Calculated properties

formula	space group	functional	result
V3Cr2	No. 69	rev-vdW-DF2	D(E) averaged from about 0.4 eV below to about 0.4 eV above EF 1.200 states/eV per atom
L12 Cu3Al	Pm-3m	DFT-r2SCAN	calculated density 7.479 g/cm³; mean nearest-neighbour distance 2.575 Å; a 3.642 Å; average distance from the Cu site to its first coordination shell 2.632 Å